Simulation summary

r²SCAN predicts that a Pd_Y[0] center in YPdGa2 (#63) (32-atom cell) has a density of states N(E) averaged over approximately EF ± 0.4 eV of 0.418 states/eV per atom. SCAN gives Co2NiGa (#123) a density of states N(E) averaged over approximately EF ± 0.4 eV of 0.706 states/eV per atom, a spin polarization near the Fermi level of -60.68 % and a maximum local spin moment of 1.630 Bohr magnetons.